Computed values

* monoclinic Na2AgSiO4 (space group C2/c): r²SCAN net spin moment 0.00 Bohr magnetons per atom
* rhombohedral Zn3Si5P6 (space group R3): LAK net spin moment 0.00 Bohr magnetons per atom
* BaCa2O3 (space group P21/m): r²SCAN formation energy from the elements -3.02 eV per atom
* monoclinic CrZrSe3F (space group C2/m): r²SCAN+rVV10 (remark: the magnetic order is undecided) max. atomic moment 2.95 μ_B, μ_0M 0.29 T, ferromagnetic stabilization energy relative to the lowest competing magnetic order 1 meV per magnetic atom
* orthorhombic LiTaNb2N4(100) slab (space group Pnn2): r²SCAN workfunction 3.52 eV
* Zr3Nb2Sn2Si (space group Ima2): r²SCAN cell volume per atom 19.9 Å³ per atom
* monoclinic Li2Hf4V3N9 (space group C2/m): r²SCAN net spin moment 0.00 Bohr magnetons per atom
* monoclinic B14Se5(010) slab (space group Cm): r²SCAN+rVV10 surface energy 1.66 J/m2
* orthorhombic MgGe2Se5 (space group Pnma): r²SCAN+rVV10 net spin moment 0.00 Bohr magnetons per atom
* Ca3Co3Fe2O12 (space group Ia-3d): r²SCAN+U formation energy from the elements -1.90 eV per atom
* Fe21Ga7O40 (space group P-1): r²SCAN+U max. atomic moment 3.98 μ_B, μ_0M 0.64 T, ferromagnetic stabilization energy relative to the lowest competing magnetic order -146 meV per magnetic atom
* monoclinic Co2Sc2Se5 (space group Cm): r²SCAN+rVV10 formation energy from the elements -1.20 eV per atom
* monoclinic PtP2S6 (space group C2/m): rev-vdW-DF2 net spin moment 0.00 Bohr magnetons per atom
* tetragonal MnSi2 (manganese disilicide) (space group I4/mmm): r²SCAN+rVV10 net spin moment 0.00 Bohr magnetons per atom
* monoclinic SiTe3 (space group P2_1/c): r²SCAN+rVV10 formation energy from the elements -0.04 eV per atom
* monoclinic CeTm2O4 (space group C2/m): r²SCAN+U cell volume per atom 14.9 Å³ per atom
* RhZrTe4 (space group Pmn21): PET-MAD, harmonic, on a structure that the potential relaxed and DFT didn't lowest Γ-point optical phonon frequency from a machine-learned potential (negative if imaginary) 16 1/cm, highest Γ-point phonon frequency without LO-TO splitting (machine-learning potential) 221 1/cm, lowest cell-doubling zone-boundary phonon frequency (MLIP, imaginary modes shown as negative) 11 1/cm, wavenumber of the largest imaginary mode from a machine-learned force field (written as negative, 0 if absent) 0 1/cm, phonon ω_max (MLIP) 224 1/cm, mean phonon frequency ⟨ω⟩ (MLIP) 125 1/cm
* Mn3Ni2Be20Al5 (space group Cmc21): r²SCAN density 3.60 g/cc, formation energy with respect to competing phases -17 meV per atom, cohesive energy of the solid 4.01 eV per atom, total density of states (TDOS) at E_F 0.20 per eV per atom
* FeScTaO5 (space group P-1): r²SCAN+U max. atomic moment 3.37 μ_B, μ_0M 0.00 T, ferromagnetic stabilization energy relative to the lowest competing magnetic order -4 meV per magnetic atom
* rhombohedral Nb8V3N12 (space group R-3m), double counting: following, bands: r2scan, kelvin: 600: r²SCAN+DMFT at 600 K magnetic-ion share of the DMFT DOS at the gap edge where that share is smaller (0 if gapless or if a wide band sets the gap) 0.00 %
* triclinic La10ThCoNiSb11 (space group P1): r²SCAN shear modulus 35 GPa, elastic modulus 88 GPa
* triclinic CrV3O7 (space group P-1): r²SCAN+U cell volume per atom 10.1 Å³ per atom
* hexagonal AgInS2 (silver indium disulfide) (space group P6_3mc): r²SCAN formation energy from the elements -0.55 eV per atom
* rhombohedral Be2InSi2N5 (space group R-3m): r²SCAN density 4.56 g/cc, formation energy with respect to competing phases 416 meV per atom, cohesive energy of the solid 5.05 eV per atom
* trigonal ScMo2N3 (space group P3_1): r²SCAN density 7.40 g/cc, formation energy with respect to competing phases 11 meV per atom, cohesive energy of the solid 6.02 eV per atom
* orthorhombic VPdCuP2 (space group Pmn2_1): r²SCAN+rVV10 cell volume per atom 13.6 Å³ per atom
* MgSiP2 (space group P21/c): r²SCAN net spin moment 0.00 Bohr magnetons per atom
* CoF3 (space group Pnma): r²SCAN+U formation energy from the elements -2.13 eV per atom [observed: CoF3 (R-3c): formation enthalpy = -790 kJ/mol (298 K)]
* orthorhombic Ti2SeS2 (space group Cmc2_1): r²SCAN+rVV10 cell volume per atom 18.1 Å³ per atom
* orthorhombic SrBr2 (strontium dibromide) (space group Pbca), (210) slab: r²SCAN surface energy 0.25 J/m2
* trigonal ThScAu2InSn (space group P3m1): r²SCAN net spin moment 0.00 Bohr magnetons per atom
* hexagonal TiMoN2 (space group P6_3/mmc): r²SCAN cell volume per atom 9.8 Å³ per atom